Computed values

When ZrTi9Ge6 (Amm2, no. 38) is calculated with PET-OMat-S (machine-learned potential), the lowest zone-center optical phonon frequency (negative if imaginary) is 95.43 cm-1.